## rock-salt MgO with 1 Zr for Mg and 2 Li for Mg in 16 formula units, lowest arrangement found, stress-free, space group Cm
r²SCAN+rVV10 results
remark: not checked against measurements
effective coordination number of Li: 5.8
largest displacement of Li from its ideal site: 0.13 Å
mean bond length of Zr: 2.085 Å
shortest bond of Zr: 2.044 Å
effective coordination number of Zr: 6
largest displacement of Zr from its ideal site: 0.05 Å